DFT results

According to LAK on r2SCAN geometries, a Ga atom (bonded to 4 O at 1.82 to 1.89 Å) in amorphous InGaZnO₄ with a low mass density of 5.53 g cm⁻³ (pristine structure from quench run 7) (remark: such values missed their lab check; a learned potential made the glass) has a ⁷¹Ga C_Q of 13.9 MHz.
At the r2SCAN with semicore states level, a Ga atom (bonded to 5 O at 1.86 to 2.13 Å) in amorphous oxide with a metal composition of In:Ga:Zn = 4:2:3 (pristine structure from quench run 6) (remark: such values missed their lab check; a learned potential made the glass) shows a ⁷¹Ga C_Q of -20.4 MHz.
At the r2SCAN with semicore states level, a Ga atom (bonded to 4 O at 1.80 to 1.88 Å) in amorphous oxide with a metal composition of In:Ga:Zn = 2:2:1 (pristine structure from quench run 3) (remark: such values missed their lab check; a learned potential made the glass) shows a ⁷¹Ga C_Q of 17.2 MHz.
According to LAK on r2SCAN geometries, a Ga atom (bonded to 5 O; 3.37 Å from the defect) at an O vacancy holding one H (charge +1; as H on metal; the missing O was bonded to 3 Ga; nearest metals Ga at 1.7 Å, Ga at 2.5 Å, Ga at 2.6 Å, Ga at 3.6 Å and Ga at 3.6 Å) in Ga₂O₃ (amorphous) (remark: such values missed their lab check; a learned potential made the glass; includes a lasting rearrangement of the glass) has a ⁷¹Ga C_Q of -11.5 MHz.
At the HSE06 on r2SCAN geometries level, a Ga atom (bonded to 4 O at 1.79 to 1.91 Å) (the higher in coupling of 2 such) in amorphous oxide with a metal composition of In:Ga:Zn = 1:2:1 (pristine structure from quench run 4) (remark: such values missed their lab check; a learned potential made the glass; the sign means little, as η is near 1) shows a ⁷¹Ga C_Q of 16.0 MHz.
At the HSE06 on r2SCAN geometries level, a Ga atom (bonded to 5 O; to 6 O without the defect; 2.26 Å from the defect) at an O vacancy (charge 0; the missing O was bonded to 4 Ga; nearest metals Ga at 1.3 Å, Ga at 1.6 Å, Ga at 2.3 Å, Ga at 2.3 Å and Ga at 3.4 Å) in amorphous In-Ga oxide (In:Ga = 1:5) (remark: such values missed their lab check; a learned potential made the glass) shows a ⁷¹Ga C_Q of 20.7 MHz.
At the LAK on r2SCAN geometries level, a Ga atom (bonded to 4 O; 2.73 Å from the defect) (the lower in coupling of 2 such) at an O vacancy holding two H (charge +2; as one H on metal and a hydroxyl; the missing O was bonded to 1 Ga and 3 Zn; nearest metals Ga at 1.7 Å, Zn at 2.0 Å, Zn at 2.1 Å, Zn at 2.4 Å and Ga at 3.3 Å) in amorphous oxide with a metal composition of In:Ga:Zn = 1:3:6 (remark: such values missed their lab check; a learned potential made the glass; includes a lasting rearrangement of the glass; the sign means little, as η is near 1) shows a ⁷¹Ga C_Q of 10.9 MHz.
According to LAK on r2SCAN geometries, a Ga atom (bonded to 4 O; 3.20 Å from the defect) at interstitial H (charge -1; as a hydroxyl; nearest metals Ga at 2.5 Å, Ga at 2.6 Å, Ga at 2.6 Å, Ga at 2.7 Å and Ga at 2.8 Å) in a-Ga-Zn-O (cation ratio Ga:Zn = 5:1) (remark: such values missed their lab check; a learned potential made the glass; metals trap two of the electrons, and in HSE06 such forms are almost never as stable as charge +1) has a ⁷¹Ga C_Q of 15.5 MHz.